LiSrAs (lithium strontium arsenide) (space group #194); SOGGA11; mean electron effective mass 0.21 m_e
Al$_{3}$PAs$_{2}$ (space group #119); GGA-PBEsol (remark: doubtful); mean electron effective mass 0.32 m_e
GaAl$_{2}$BSb$_{4}$ (space group #6); optPBE-vdW (remark: doubtful: the gap is so narrow that the bands may be inverted); mean electron effective mass 0.19 m_e
BaRaCaWO$_{6}$ (space group #216); GGA-PBEsol; mean electron effective mass 0.76 m_e
InGa2P2As (space group I-4m2); GGA-PBEsol; mean electron effective mass 0.06 m_e
CdIn$_{2}$Se$_{2}$Te$_{2}$ (space group #5); r2SCAN meta-GGA; mean electron effective mass 0.14 m_e
CaTlSCl (space group #160); r2SCAN+rVV10; mean electron effective mass 1.11 m_e
Rb2MnCl4Br2 (space group I4/mmm); AM05+U+SOC (remark: doubtful: the gap is so narrow that the bands may be inverted); mean electron effective mass 0.75 m_e
Li$_{2}$GaBS$_{4}$ (space group #82); r2SCAN meta-GGA; mean electron effective mass 0.46 m_e
Ba$_{2}$SrIn$_{2}$P$_{4}$ (barium strontium indium phosphide) (space group #12); GGA-PBEsol; mean electron effective mass 0.28 m_e
MgInAlSe4 (space group I-4); MVS; mean electron effective mass 0.28 m_e
Al$_{2}$B$_{3}$N$_{4}$P (space group #44); r2SCAN meta-GGA (remark: doubtful); mean electron effective mass 0.50 m_e
CuCdHgAs$_{2}$O$_{8}$ (space group #1); r2SCAN+D3(BJ); mean electron effective mass 0.34 m_e
Rb2SiH6 (space group Fm-3m); rSCAN; mean electron effective mass 0.44 m_e
Ag2SrI4 (space group C2/m); HSE06 hybrid DFT; mean electron effective mass 0.29 m_e
Sr$_{2}$ZnO$_{3}$ (strontium zinc oxide) (space group #71); DFT-LDA; mean electron effective mass 0.32 m_e
Sr3CaBr8 (space group I4/mmm); GGA-PBEsol; mean electron effective mass 0.35 m_e
K$_{4}$PtP$_{2}$S$_{8}$ (space group #2); GGA-PBEsol; mean electron effective mass 1.48 m_e
Ba3GeS2O3 (space group R3m); GGA-PBEsol; mean electron effective mass 0.42 m_e
MgSn$_{2}$GeO$_{4}$ (space group #107); optB88-vdW; mean electron effective mass 0.39 m_e
SnHfS$_{2}$Se$_{2}$ (space group #5); GGA-PBEsol; mean electron effective mass 0.59 m_e
Sr$_{2}$PtO$_{4}$ (strontium platinum oxide) (space group #65); DFT-LDA; mean electron effective mass 1.44 m_e
RbCdIrBr$_{4}$Cl$_{2}$ (space group #5); r2SCAN meta-GGA; mean electron effective mass 2.56 m_e
K$_{2}$NaInI$_{4}$ (potassium sodium indium iodide) (space group #10); mBEEF; mean electron effective mass 0.63 m_e
Fr$_{2}$BaCl$_{4}$ (francium barium chloride) (space group #139); rMS-RPBEl; mean electron effective mass 0.47 m_e
Cs3RbS2 (space group P-4m2); r2SCAN meta-GGA; mean electron effective mass 0.36 m_e
ordered Rb$_{0.5}$K$_{1.5}$S (space group #115); r2SCAN meta-GGA; mean electron effective mass 0.37 m_e
ordered In$_{0.25}$Ga$_{0.25}$Al$_{0.5}$Sb (space group #115); TASK; mean electron effective mass 0.14 m_e
InGa3S2Te4 (space group P1); r2SCAN meta-GGA; mean electron effective mass 0.26 m_e
BaSrBiBr (barium strontium bismuth bromide) (space group #166); rev-vdW-DF2; mean electron effective mass 0.19 m_e
Ca$_{4}$CdTe$_{5}$ (calcium cadmium telluride) (space group #139); GGA-PBEsol (remark: doubtful); mean electron effective mass 0.17 m_e
PbBi$_{2}$ZrO$_{6}$ (lead bismuth zirconium oxide) (space group #146); GGA-PBEsol; mean electron effective mass 0.88 m_e